DFT results

Calculations on Sb4Te4SeS in P2/m with r2SCAN+D3(BJ) yield an E_f of -0.20 eV per atom. With PBEsol, we obtain for Hg2SiSe3S in P1 a polycrystalline longitudinal sound velocity of 2.990 km s⁻¹, an isotropic aggregate VS of 1.663 km s⁻¹ and a Debye temperature from elastic wave velocities of 189.2 K. With HSE06, we obtain for AlBN2 in P-4m2 a calculated direct band gap of 4.448 eV. Calculations on Zn4MgSe3Te2 in R3m (+2% biaxial strain in the (0001) plane, other dimensions held) with HSE06 yield an average nearest-neighbour interatomic distance of 2.551 Å, a shortest center-to-vertex distance in the Te coordination polyhedron of 2.651 Å and a d_max from Te to its first coordination shell of 2.815 Å.